## MgO (Fm-3m), interstitial C, charge +4
PBEsol (partly with r²SCAN force constants) + T-matrix results
remark: not checked against measurements; the defect's scattering is probably a little low; a charged defect's resonance can depend on the cell's size
minimum resonant phonon-scattering frequency, sharp or broad, from the phase shifts δ(ω): 4.2 THz

## β-trisilicon tetranitride, interstitial Au, charge state +1
HSE06 (partly with r²SCAN force constants) + T-matrix results
remark: not checked against measurements; the defect's scattering is probably a little low; a charged defect's resonance can depend on the cell's size; this method makes the pure crystal's conductivity far too high
minimum resonant phonon-scattering frequency, sharp or broad, from the phase shifts δ(ω): 1.5 THz

## 3C-carborundum, Mn substitutional on Si, defect charge +1, spin magnetic moment 2 μB
HSE06 (partly with r²SCAN force constants) + T-matrix results
remark: not checked against measurements; the defect's scattering is probably a little low; a charged defect's resonance can depend on the cell's size; leaves out scattering by the defect's spin or reorientation; from a small supercell, whose images affect the defect strongly
minimum resonant phonon-scattering frequency, sharp or broad, from the phase shifts δ(ω): 6.9 THz

## wurtzite AlN (P63mc), interstitial Mg, charge +2
HSE06 (partly with r²SCAN force constants) + T-matrix results
remark: not checked against measurements; the defect's scattering is probably a little low; a charged defect's resonance can depend on the cell's size
minimum resonant phonon-scattering frequency, sharp or broad, from the phase shifts δ(ω): 6.0 THz

## Si (elemental silicon), C at a substitutional site, charge-neutral
PBEsol (partly with r²SCAN force constants) + T-matrix results
remark: not checked against measurements
minimum resonant phonon-scattering frequency, sharp or broad, from the phase shifts δ(ω): 6.5 THz